First-principles data

Calculations on ZrNbN2 in P-6m2 (+3% biaxial strain in the (0001) plane) with SevenNet-l3i5 (machine-learned potential) yield an energy relative to the unstrained structure of 31.54 meV/atom and an average in-plane normal stress (+ tensile, − compressive) of 13.90 GPa.
With PET-OMat-S (machine-learned potential), we obtain for monoclinic CeCo₄Si₄Y in C2/m, no. 12 (biaxially strained by +2% in the (001) plane) an energy relative to the unstrained structure of 9.505 meV/atom and an average in-plane normal stress (+ tensile, − compressive) of 4.924 GPa.